Computed values

DFT (PBE) predicts that cubic BaHg [Pm3̄m, #221] has a D(E) averaged from about 0.4 eV below to about 0.4 eV above E_F of 0.791 states/eV per atom.